trigonal Ni2Al3 in P-3m1, C(i), lowest-energy site, C coordinated by 1 Ni and 4 Al, C from CH4 with H2 as by-product by PBEsol on rescaled r2SCAN geometries (remark: not checked against measurements) → solution energy E_sol excluding zero-point energy 4.17 eV, energy of solution corrected for zero-point vibrations using r2SCAN frequencies 3.63 eV
an isolated pair of neutral Be and N atoms, lowest electronic state found, spin-unrestricted by scalar-relativistic r2SCAN (remark: spin-contaminated, so the true ground state's may differ) → excess of α over β electrons at an interatomic distance of 1.3 Å 1
CH2C(C)C(C)CH2O adsorbed on O-precovered Ru(0001) with 11.8 O atoms per nm², in-plane cell area 1.02 nm² by rev-vdW-DF2 → shortest C-Ru distance (adsorbate C, surface Ru) 1.96 angstrom, shortest O-Ru distance (adsorbate O, surface Ru) 2.10 angstrom, r_max(C–C), adsorbate-internal bonds 1.50 angstrom, r(C–O) within the adsorbate 1.44 angstrom
baddeleyite (ZrO2), interstitial nitrogen diffusion, path: the lowest for long-range travel within one plane, charge +3 by r2SCAN (remark: not checked against measurements) → lowest principal value of the elastic dipole difference, saddle point minus orientation-averaged ground state (positive = expansive) 0.7 eV, second-largest eigenvalue of the migration dipole tensor P_sad − ⟨P_gs⟩, ground state averaged over its orientations, positive sign for dilation 6.0 eV, largest principal value of the saddle-point elastic dipole tensor relative to the orientationally averaged ground-state dipole tensor (positive for lattice expansion) 14.6 eV
CH3C(O)OOH + Ge(SiH3)3(OSiH3) → CH3COOH + Ge(SiH3)2(OSiH3)2 (in water), 1 mol dm⁻³ in pure water, undissociated forms, no explicit solvent by PBE0-D3(BJ)/SMD//B3LYP-D4 (remark: checked against only a few measurements) → free-energy change ΔG from reactants to products at 25 °C -416.9 kJ mol⁻¹
the reaction Al(C2H5)3* + ScI3* → Al(C2H5)3I* + ScI2* on Al/Sc-terminated Al3Sc(111) by harmonic transition-state theory on RPBE//rev-vdW-DF2 → log10 of the site-normalized forward rate constant in s⁻¹ at unit coverages, 200 °C 0.6, log10 of the site-normalized forward rate constant in s⁻¹ at unit coverages, 300 °C 2.7, log10 of the site-normalized forward rate constant in s⁻¹ at unit coverages, 400 °C 4.3, common logarithm of the rate constant of the back reaction in s⁻¹ per site, at 300 °C and unit coverages 9.0
interstitial H near the interface of SiO2 on Si0.75Ge0.25(001) strained to Si, 8.3 Å into the Si0.75Ge0.25 from interface 1, bonded to 1 Ge + 1 Si at charge +1, bonded to 1 Si at charge -1 by HSE06 (remark: one site in one model; a metastable level; this method missed its lab check; includes rebonding) → ε_vert(-1→0) − E_VBM(Si0.75Ge0.25) -0.02 eV, ionic relaxation energy in charge state 0 after a vertical transition from charge state -1 0.27 eV, ΔQ between the relaxed geometries of charge states 0 and -1 7.0 amu^½ Å
organosilicate glass (SiCOH) in porous form (methyl:Si = 2:3, cell formula Si27C18O45H54), one He atom by rev-vdW-DF2 on r2SCAN+rVV10 geometries (remark: not checked against measurements; the glass is a bond-switching model; in some cells the top is approximate, as no saddle converged) → median permeation barrier over 5 cells (highest point on the lowest-barrier path through the glass, relative to the free gas) -0.02 eV, median migration energy E_m of 5 model cells (deepest site to the peak of the lowest-barrier path across the glass) 0.02 eV
the aqueous cleavage of the Si-H bond of Si-H on the dimer of a nine-atom cage cut from Si(100) and capped with H (a cluster model of silicon) by water, 3 further explicit waters, in pure water, associative path by LC-ωPBE-D3(BJ)/SMD//B3LYP-D4 (remark: this method missed its lab check; in ωB97M-V/SMD it lies below a neighboring minimum, so is no barrier from that side) → free energy of TS1 with respect to the isolated reactants at 25 °C (Si–O formation with 2 H transfers) 120.1 kJ mol⁻¹
gaseous Hf(MeCp)F3 by PBE0-D3(BJ) → shortest Hf-C distance, centre to ligand 2.484 angstrom, maximum centre–ligand Hf–C bond distance 2.524 angstrom, Hf-F bond length (central atom to ligand) 1.906 angstrom, partial charge on the central Hf from IAO population analysis 1.80 e, Bader charge of the central Hf atom 2.65 e
sinoite (Si2N2O), P(Si)-H(i) associate, charge -1, spin 1/2, about C1 symmetry, nucleus: P with 1 O at 1.63 Å and 1 N at 1.76 Å, part of the defect and with the most spin by DD-PBE0 on HSE06 geometries (remark: this charge is never the stable one) → atomic spin population (Voronoi partitioning) 0.683 electrons
In-doped wurtzite Al0.83Sc0.17N with In on 4.17% of cation sites, zero pressure, one Al38Sc8In2N48 SQS, single-domain state by HSE06 (remark: the same calculation in r2SCAN+rVV10 missed its lab check) → piezoelectric modulus d33 9.8 pm/V, piezoelectric modulus d31 -3.9 pm/V, piezoelectric modulus d15 -2.9 pm/V, d33,f (clamped film, along c) 6.48 pm/V
Si in Fd-3m, perfect 60° dislocation, Burgers vector 1/2⟨110⟩, line along ⟨110⟩, glide plane (111), core structure: glide set, with a 5/7 ring and its core atoms paired along the line, dipole array with cores 18 Å apart by HSE06 on r2SCAN geometries (remark: this method missed its lab check) → energy of the highest occupied state above the bulk valence band maximum, for a bulk band gap of 1.15 eV 0.23 eV, lowest empty electronic level referenced to the bulk E_v (E_g,bulk = 1.15 eV) 0.73 eV
O vacancy with 2 added H atoms near the amorphous HfO2/amorphous InGaZn4O7 interface, 0.2 Å into the a-HfO2 from interface 1 by TASK (remark: one site in one model; one charge is only metastable; the passivant doesn't stay bonded at the defect; the defect moves or rebonds away from this site; a nearby site is lower; a lower state of another sort isn't counted; includes a wider rearrangement of the stack; the same calculation in HSE06 missed its lab check) → defect level (+4/+2) above E_V of a-InGaZn4O7 2.69 eV
amorphous In-Ga mixed oxide with a molar In-to-Ga ratio of 1:2, In atom (bonded to 5 O; to 6 O without the defect; 2.43 Å from the defect) at an O vacancy (charge 0; the missing O was bonded to 2 In and 1 Ga; nearest metals Ga at 1.6 Å, In at 1.9 Å, In at 2.4 Å, Ga at 3.0 Å and Ga at 3.4 Å) by LAK on r2SCAN geometries (remark: such values missed their lab check, which had only other elements; a learned potential made the glass) → ¹¹⁵In NMR quadrupolar coupling parameter C_Q -127 MHz
L21 Ni2TaAl, Fuchs–Sondheimer p = 0, no grain-boundary scattering, averaged over orientations by RPBE + a Boltzmann size-effect model (remark: not checked against measurements; its bulk resistivity comes from a calculation that missed its lab check; the lattice has imaginary phonons at 295 K in one or more functionals) → line resistivity at 295 K (5 nm CD, aspect ratio 1) 86.8 μΩ·cm, line resistivity at 295 K (10 nm CD, aspect ratio 1) 73.8 μΩ·cm, line resistivity at 295 K (20 nm CD, aspect ratio 1) 67.7 μΩ·cm, line resistivity at 295 K (50 nm CD, aspect ratio 1) 64.2 μΩ·cm
cubic BAs in F-43m, As vacancy, [defect] = 1×10²⁰ cm⁻³, q = +1, ignoring scattering from mobile carriers by HSE06 (partly with r2SCAN force constants) + T-matrix and Boltzmann transport (remark: the same calculation in r2SCAN missed its lab check on dopants that give free carriers; from a small supercell, whose images affect the defect strongly; a lower structure may have been missed; this charge state may not be the stable one) → ⟨τ_ph-def⁻¹⟩ at 1.5 THz 1.6 ns⁻¹, ⟨τ_ph-def⁻¹⟩ at 2 THz 5.3 ns⁻¹, ⟨τ_ph-def⁻¹⟩ at 3 THz 34 ns⁻¹, ⟨τ_ph-def⁻¹⟩ at 4 THz 110 ns⁻¹, ⟨τ_ph-def⁻¹⟩ at 6 THz 100 ns⁻¹, ⟨τ_ph-def⁻¹⟩ at 8 THz 98 ns⁻¹
bare, unpassivated amorphous InGaZnO4, F atom (bonded to Mo, and to Ga of the surface) of intact adsorbed MoF6, adsorption density 0.86 nm⁻² by r2SCAN ΔSCF on r2SCAN+rVV10 geometries (remark: its lab check passed, but had no case like this; one small patch, and a learned potential made the glass; partly dissociated, with a bond stretched by over 18%; a bond of the surface opens) → F 1s BE (vs. E_vac of the adsorbate-free surface, one-point calibration to experiment) 691.33 eV
the transition state of the gas-phase oxidative addition MoCp2 + SiH2Cl2 → Mo(SiH2Cl)Cp2Cl, singlet path by ωB97X-D3(BJ) (remark: spin-contaminated) → breaking Si–Cl bond length 2.05 angstrom, Si-Cl Mayer bond order (breaking bond) 1.09, distance between the Mo and Si atoms of the bond being made 3.54 angstrom, Mo–Si Mayer bond order (forming bond) 0.10, distance between the Mo and Cl atoms of the bond being made 3.17 angstrom, Mo–Cl Mayer bond order (forming bond) 0.13
θ-Al2O3 in C2/m, N on O's site, charge +2, spin 1/2, on the O site with 3 Al at a mean 1.83 Å, about C1 symmetry, nucleus: O with 4 Al at 1.81 to 2.10 Å, 3.01 Å from the atom with the most spin by r2SCAN on HSE06 geometries → nuclear quadrupole coupling constant of ¹⁷O -1.08 MHz, atomic spin population (Voronoi partitioning) 0.013 electrons
one Ni atom on a free-standing 1H-MoS2 monolayer with an S tetravacancy, two adjacent sites vacant in both the top and bottom faces by HSE06+rVV10 on r2SCAN+rVV10 geometries (remark: the same calculation in r2SCAN+rVV10 missed its lab check) → binding energy at the most stable site, relative to the free atom (positive = bound) 3.48 eV, E_TS (through-sheet penetration, free atom = 0) -1.89 eV, energy change from an adatom on the pristine sheet to the most stable site -1.17 eV, transition-state energy for passing through the sheet, relative to an adatom on the pristine sheet 0.42 eV
alpha-quartz SiO2 in P3221, interstitial O, charge +1, spin 1/2, about C1 symmetry, nucleus: Si with 4 O at 1.58 to 1.77 Å, 2.65 Å from the atom with the most spin by DD-PBE0 on HSE06 geometries (remark: the isotropic part lacks core polarization) → isotropic ²⁹Si hyperfine parameter A_iso 13.1 MHz, axial spin-dipolar term b of the ²⁹Si A-tensor (A∥ = a_iso + 2b) -0.64 MHz
heavily antimony-doped 3C-SiC (F-43m, doping concentration 3.0×10²¹ cm⁻³, 6.25% Si-site substitution), periodic neutral impurities, r2SCAN lattice of the undoped host, spin-orbit coupling neglected by HSE06 on r2SCAN geometries (remark: not checked against measurements) → Fermi energy referenced to the CBM (RBA, dopant-free host, same electron density) 0.983 eV, Fermi-level density of states N(E_F) for the same number of electrons in rigid host bands 5.4e+21 per eV per cm³
the gas-phase dissociative electron attachment e⁻ + MnCl(CO)3 → Mn(CO)3 + Cl⁻ by PBE0-D3(BJ)//ωB97X-D3(BJ) (remark: not checked against measurements; the double hybrid and the other functionals disagree) → minimum energy thermochemically required for the reaction at 0 K 0.41 eV
monoclinic P21/c ZrO2 doped with 25% Ti on the cation sites, zero pressure, one Zr24Ti8O64 SQS by LDA (remark: not checked against measurements) → relative energy with respect to the ferroelectric Pca2_1 phase -59.1 meV per formula unit
polar orthorhombic (space group No. 29) HfO2 with Sn on 3.12% of cation sites and uncompensated V_O on 1.56% of the O sublattice, zero pressure, single Hf31SnO63 SQS realization, lowest switching path found with all atoms free to move independently, 32 f.u. by LDA (remark: not checked against measurements; the path passes a structure below both polar states; the saddle is unconfirmed; a path that begins at a vacancy wasn't tried) → ΔE_sw (switching barrier) 56.4 meV per formula unit
asymmetric 48.2° grain boundary (5 -7 1)/(-1 -1 1) (Σ15) in fluorite CoSi2 by PBEsol (remark: not checked against measurements) → grain boundary formation energy 1.04 J/m^2
SiI2* on Si-terminated PtSi(011) (setting with b < a < c) by detailed balance with unit sticking on rev-vdW-DF2 (remark: this method missed its lab check on binding energies) → desorption rate constant at 200 °C, log10(k/s⁻¹) -6.4, desorption rate constant at 300 °C, log10(k/s⁻¹) -2.3, desorption rate constant at 400 °C, log10(k/s⁻¹) 0.5
gaseous CuI, name: copper monoiodide by CCSD(T)//ωB97X-D3(BJ) (remark: not checked against measurements; includes a large, rough spin-orbit shift) → adiabatic ionisation energy 8.79 eV
a C dangling bond (backed by three Si) near the interface of SiO2 on the polar faces of 4H-SiC (model 3), 0.8 Å into the 4H-SiC from interface 2, the C face, (000-1), of 4H-SiC against SiO2, total charge 0, reaction: C• + H2 → C-H + H by r2SCAN (remark: one path at one site in one model; the same calculation in HSE06 missed its lab check) → relative energy of the initial state (zero: separated neutral dangling bond and H2 gas molecule) 0.20 eV, transition-state energy, E_TS, with the bare neutral dangling bond and H2 in the gas phase as the energy zero 0.82 eV, FS energy referenced to the separated reactants, neutral dangling bond and gas-phase H2 0.34 eV, ΔE of reaction, isolated reactants to isolated products 0.35 eV
gas-phase ion-pair formation e⁻ + Hf(MeCp)2Me(OMe) → Hf(MeCp)Me(OMe)⁺ + MeCp⁻ + e⁻ by PBE0-D3(BJ)//ωB97X-D3(BJ) (remark: not checked against measurements) → minimum energy thermochemically required for the reaction at 0 K 8.09 eV
polar orthorhombic (Pca21) Hf0.5Zr0.5O2 with Cr on 6.25% of the cation sites and compensating vacancies on 1.56% of the O sites, stress-free, one quasi-random Hf15Zr15Cr2O63 cell, single domain, axis 1 the long one and 3 along the polarization as counted from fluorite by LDA (remark: not checked against measurements) → second-order elastic constant C11 381 GPa, second-order elastic constant C22 392 GPa, second-order elastic constant C33 370 GPa, second-order elastic constant C23 135 GPa, second-order elastic constant C13 128 GPa, second-order elastic constant C12 161 GPa